| Crystal | Symmetry | System | Theory | Remark | Result |
|---|---|---|---|---|---|
| anatase (TiO2) | - | Cr on the Ti site, net spin moment: 1 μB for charge +1, 2 μB for charge 0 | r2SCAN meta-GGA | the host also self-traps holes; from an extrapolated curve; such barriers missed their lab check, and real ones can be far lower | classical hole-capture energy barrier from the crossing of the configuration-coordinate curves, initial charge 0 0.01 eV |
| hexagonal La2O3 | P-3m1 | Ni on the La site, net spin moment: 3 μB for charge 0, 2 μB for charge -1 | r2SCAN meta-GGA | the carrier changes its orbital on the way; from an extrapolated curve; such barriers missed their lab check, and real ones can be far lower | electron capture barrier Eb (classical, CCD, initial charge state q = 0) 0.71 eV |
| ZnO | - | As on the Zn site, net spin moment: 0 μB for charge +3, 1 μB for charge +2 | HSE06 hybrid DFT | one charge is never the lowest (negative U); from an extrapolated curve; such barriers missed their lab check, and real ones can be far lower | electron capture barrier Eb (classical, CCD, initial charge state q = +3) 0.12 eV; Marcus-theory energy barrier to electron capture, initial charge +3 0.16 eV; Marcus barrier for valence-band hole capture by the +2 charge state 0.16 eV |
| β-Si3N4 | - | Ta interstitial, total spin moment of 0 μB in the -1 charge state and 1 μB in the -2 charge state, with a metastable structure in the -1 charge state | HISS | one charge is never the lowest (negative U); a lower electronic state was found; the same atoms are lower as another defect; such barriers missed their lab check, and real ones can be far lower | electron capture barrier Eb (classical, CCD, initial charge state q = -1) 0.93 eV; Marcus-theory energy barrier to electron capture, initial charge -1 0.83 eV |
| beta-Ga2O3 | - | Ti–vacancy defect pair (Ti_Ga–V_O), mean bond lengths 2.00 Å to the 6 O neighbours of the Ga site and 2.01 Å to the 4 Ga neighbours of the O site, net magnetization 0 μB at charge +3 and 1 μB at charge +2 | r2SCAN meta-GGA | one charge is never the lowest (negative U); the pair isn't bound at some charges; the host also self-traps holes; such barriers missed their lab check, and real ones can be far lower | classical hole-capture energy barrier from the crossing of the configuration-coordinate curves, initial charge +2 0.52 eV |
| α-quartz SiO2 | P3221 | Mg–vacancy defect pair (Mg_Si–V_O), net spin moment: 1 μB for charge +1, 0 μB for charge 0 | r2SCAN meta-GGA | from an extrapolated curve; such barriers missed their lab check, and real ones can be far lower | classical hole-capture energy barrier from the crossing of the configuration-coordinate curves, initial charge 0 0.00 eV |
| 4H-SiC | P63mc | Sc on Si's site next to a vacancy of C, on the hexagonal site of C and the quasi-cubic site of Si, net spin 1 μB at charge 0 and 0 μB at charge -1 | HSE06 hybrid DFT | the spin is unsure; such barriers missed their lab check, and real ones can be far lower | electron capture barrier Eb (classical, CCD, initial charge state q = 0) 0.39 eV; Marcus-theory energy barrier to electron capture, initial charge 0 0.28 eV; classical hole-capture energy barrier from the crossing of the configuration-coordinate curves, initial charge -1 1.65 eV; Marcus barrier for valence-band hole capture by the -1 charge state 1.52 eV |
| monoclinic ZnGaInO4 | P2/m | Zn vacancy, ordered cation arrangement, net magnetization 0 μB (q = 0), 1 μB (q = -1), local-minimum rather than ground-state structure for q = 0 | HISS | one charge is never the lowest (negative U); may be a broken-symmetry spin state; the carrier's state changes on the way, so the curve is extrapolated; the carrier changes its orbital on the way; from an extrapolated curve; such barriers missed their lab check, and real ones can be far lower | electron capture barrier Eb (classical, CCD, initial charge state q = 0) 0.38 eV |
| InP | - | Cu on the In site, net spin moment: 1 μB for charge -1, 0 μB for charge -2 | HISS | such barriers missed their lab check, and real ones can be far lower | electron capture barrier Eb (classical, CCD, initial charge state q = -1) 1.09 eV; Marcus-theory energy barrier to electron capture, initial charge -1 1.16 eV; Marcus barrier for valence-band hole capture by the -2 charge state 0.71 eV |
| monoclinic HfO2 | P21/c | In on Hf's site next to Lu on Hf's site, net spin 0 μB at charge 0 and 1 μB at charge -1 | r2SCAN meta-GGA | one charge is never the lowest (negative U); one vibration describes it poorly; such barriers missed their lab check, and real ones can be far lower | electron capture barrier Eb (classical, CCD, initial charge state q = 0) 0.00 eV |
| monoclinic ZrO2 | - | C interstitial, net spin moment: 1 μB for charge +1, 0 μB for charge 0 | DD-r2SCAN | one charge is never the lowest (negative U); the host also self-traps holes; from an extrapolated curve; such barriers missed their lab check, and real ones can be far lower | classical hole-capture energy barrier from the crossing of the configuration-coordinate curves, initial charge 0 1.99 eV |
| bixbyite In2O3 | Ia-3 | Sn on In's site next to a vacancy of In, on the In site with 6 O neighbours at a mean 2.18 Å and the In site with 6 O neighbours at a mean 2.19 Å, net spin 1 μB at charge +1 and 0 μB at charge 0 | DD-r2SCAN | one charge is never the lowest (negative U); such barriers missed their lab check, and real ones can be far lower | electron capture barrier Eb (classical, CCD, initial charge state q = +1) 0.02 eV; Marcus-theory energy barrier to electron capture, initial charge +1 0.02 eV |
| wurtzite GaN | P63mc | S on N's site next to a vacancy of Ga, net spin 2 μB at charge 0 and 1 μB at charge -1 | r2SCAN meta-GGA | the carrier moves to other atoms on the way, and a lower barrier may exist; such barriers missed their lab check, and real ones can be far lower | classical hole-capture energy barrier from the crossing of the configuration-coordinate curves, initial charge -1 0.49 eV; Marcus barrier for valence-band hole capture by the -1 charge state 0.23 eV |
| alpha-Al2O3 | - | W on the Al site, net spin moment: 0 μB for charge +3, 1 μB for charge +2 | DD-r2SCAN | the carrier changes its orbital on the way; a lower state was found; such barriers missed their lab check, and real ones can be far lower | classical hole-capture energy barrier from the crossing of the configuration-coordinate curves, initial charge +2 0.68 eV; Marcus barrier for valence-band hole capture by the +2 charge state 0.59 eV |
| ZrHfO4 | Pc | W–H defect pair (W_Hf–H_i), total spin moment of 1 μB in the +2 charge state and 2 μB in the +1 charge state, with a metastable structure in the +1 charge state | r2SCAN meta-GGA | the pair isn't bound at some charges; the host also self-traps holes; such barriers missed their lab check, and real ones can be far lower | classical hole-capture energy barrier from the crossing of the configuration-coordinate curves, initial charge +1 0.99 eV; Marcus barrier for valence-band hole capture by the +1 charge state 0.93 eV |